Simulation summary

| formula | space group | case | functional | result |
|---|---|---|---|---|
| HfPt12Pb3 | P4/mmm | (001) surface | RPBE | adsorption energy of H by RPBE -0.51 eV; adsorption energy of S by RPBE -1.92 eV; adsorption energy of H less that of S by RPBE 1.41 eV |
| Pt3Ag2 | R-3m, rhombohedral | (0001) facet | RPBE | adsorption energy of H by RPBE -0.38 eV |
| DyCu4Al8 | I4/mmm, tetragonal | (100) facet | RPBE | adsorption energy of H by RPBE -0.42 eV |
| Zr2Sb | I4/mmm, tetragonal | (001) facet | RPBE | adsorption energy of H by RPBE 0.02 eV; adsorption energy of Cl by RPBE -1.86 eV; adsorption energy of H less that of Cl by RPBE 1.89 eV |